Calculated properties

compound; symmetry; method; remark; result
ScAl(BO3)2; R-3, No. 148; DFT-r2SCAN; -; bulk modulus B_0 200 GPa
Fe2Ga3; P-3m1, No. 164; the RPA on formation and cohesion (on r²SCAN's orbitals); -; "cohesive energy E_coh from ACFDT-RPA 3.51 eV atom⁻¹; ΔE_f^RPA -0.19 eV atom⁻¹"
Ni2SnO4; Fd-3m, No. 227; DFT-r2SCAN; -; ΔE_f -1.40 eV atom⁻¹
CrZr2AsSe4; P3m1, No. 156; r²SCAN+rVV10; -; "maximum on-site magnetic moment 2.90 μB; magnetization 0.00 T; unsigned degree of spin polarisation at E_F 37 %; energy of the lowest non-ferromagnetic order relative to the ferromagnetic state -82 meV per magnetic atom"
Li2Hg2Te3; R-3m, No. 166; optB86b-vdW; -; "ρ 6.20 g/cm^3; formation energy with respect to competing phases 107 meV/atom; total DOS at the Fermi energy 0.14 per eV per atom"
YZrIrO6; P321, No. 150; DFT-r2SCAN; -; mean atomic volume 12.7 Å³/atom
Be2PdCl6; C2/m; optB86b-vdW; -; "ρ 2.70 g/cm^3; formation energy with respect to competing phases 26 meV/atom"
NiScSbO5; P3c1, No. 158; r²SCAN+U; the magnetic order is undecided; net magnetization 0.00 Bohr magnetons per atom